Crystal  Symmetry  System  Theory  Volume per atom [Å^3/atom]
rhombohedral MgScGaO4  No. 160  +1.6% biaxial strain in the (0001) plane  GGA-PBEsol  11